First-principles data

Task: estimate the transition-state theory on PBEsol with r2SCAN+rVV10's prefactor result for a single W adatom on W(110) with 25% of the surface-layer atoms replaced by Au (remark: not checked against measurements; the added element's arrangement is assumed).
Answer: rate constant k_hop(25 °C) per path, easiest direction 1.9e-17 s⁻¹, rate constant k_hop(100 °C) per path, easiest direction 1.4e-11 s⁻¹, rate constant k_hop(250 °C) per path, easiest direction 6.3e-05 s⁻¹ and rate constant k_hop(400 °C) per path, easiest direction 0.32 s⁻¹

Q: What does transition-state theory on PBEsol with r2SCAN+rVV10's prefactor give for a single Au adatom on Cu(110) (remark: the same calculation in r2SCAN+rVV10 missed its lab check on barriers)?
A: The rate constant k_hop(25 °C) per path, easiest direction is 130000 s⁻¹, the rate constant k_hop(100 °C) per path, easiest direction is 3.5e+06 s⁻¹, the rate constant k_hop(250 °C) per path, easiest direction is 1.4e+08 s⁻¹ and the rate constant k_hop(400 °C) per path, easiest direction is 1.1e+09 s⁻¹.